Simulation summary

Q: What does r²SCAN+rVV10 give for Pd2RhTe6 (P-31m)?
A: The width of the hyperbolic region is 0.00 eV and the mean imaginary part of the interband dielectric function from 800 to 2500 nm is 44.

Task: estimate the r2SCAN result for LaY3B24 (Pmmm).
Answer: width of the hyperbolic region 0.00 eV and mean imaginary part of the interband dielectric function from 800 to 2500 nm 2.9

Task: estimate the r2SCAN result for Cu5P (C2/m, No. 12).
Answer: width of the hyperbolic region 0.00 eV and mean imaginary part of the interband dielectric function from 800 to 2500 nm 36

Q: What does r2SCAN give for Y3RuPt2 (Cmmm, No. 65)?
A: The width of the hyperbolic region is 0.00 eV and the mean imaginary part of the interband dielectric function from 800 to 2500 nm is 38.

Task: estimate the r2SCAN result for FeCoPd4 (P4/mmm).
Answer: width of the hyperbolic region 0.00 eV and mean imaginary part of the interband dielectric function from 800 to 2500 nm 35

Task: estimate the r2SCAN result for Ca3Au8Al3 (C2/m, No. 12).
Answer: width of the hyperbolic region 0.00 eV and mean imaginary part of the interband dielectric function from 800 to 2500 nm 51

Q: What does r²SCAN+rVV10 give for BaLaTe2 (P63/mmc, No. 194)?
A: The width of the hyperbolic region is 0.00 eV and the mean imaginary part of the interband dielectric function from 800 to 2500 nm is 4.4.

Q: What does r2SCAN give for YAu2Zn9 (I41/amd, No. 141)?
A: The width of the hyperbolic region is 0.00 eV and the mean imaginary part of the interband dielectric function from 800 to 2500 nm is 52.

Q: What does r²SCAN+rVV10 give for InSnTe2 (R-3m, No. 166)?
A: The width of the hyperbolic region is 0.00 eV and the mean imaginary part of the interband dielectric function from 800 to 2500 nm is 17.

Task: estimate the r2SCAN result for HfNb2Mo (Immm).
Answer: width of the hyperbolic region 0.00 eV and mean imaginary part of the interband dielectric function from 800 to 2500 nm 35

Task: estimate the r2SCAN result for CaPd2SiAs (I4mm, No. 107).
Answer: width of the hyperbolic region 0.00 eV and mean imaginary part of the interband dielectric function from 800 to 2500 nm 20

Q: What does r2SCAN give for Zr4IrSi (P4/mcc, No. 124)?
A: The width of the hyperbolic region is 0.00 eV and the mean imaginary part of the interband dielectric function from 800 to 2500 nm is 44.

Q: What does r2SCAN give for RuIrO4 (Cmmm)?
A: The width of the hyperbolic region is 0.00 eV and the mean imaginary part of the interband dielectric function from 800 to 2500 nm is 24.

Q: What does r2SCAN give for Sr2CaZn9 (R-3m, No. 166)?
A: The width of the hyperbolic region is 0.00 eV and the mean imaginary part of the interband dielectric function from 800 to 2500 nm is 59.

Task: estimate the r2SCAN result for CaCoNiAs2 (I-4m2).
Answer: width of the hyperbolic region 0.00 eV and mean imaginary part of the interband dielectric function from 800 to 2500 nm 27

Q: What does r2SCAN give for CaY2Pd (P4/mmm)?
A: The width of the hyperbolic region is 0.00 eV and the mean imaginary part of the interband dielectric function from 800 to 2500 nm is 25.